Nb2C (diniobium carbide) (space group P-3m1), palladium dissolved at low concentration; r²SCAN; solution energy of Pd on the Nb site: 1.70 eV; Nb-site substitutional solution enthalpy of Pd at solute saturation: 2.23 eV; Pd_Nb defect relaxation volume ΔV_rel: -2.7 Å3; Pd–vacancy binding energy for Pd on the Nb site: 1.31 eV